Task: estimate the r2SCAN result for elpasolite K2LiScF6 [Fm-3m] (remark: without LO-TO splitting).
Answer: top zone-centre optical mode 529 1/cm

Task: estimate the r2SCAN result for Li3(N3)Cl2 [C2/m] (remark: without LO-TO splitting).
Answer: top zone-centre optical mode 2226 1/cm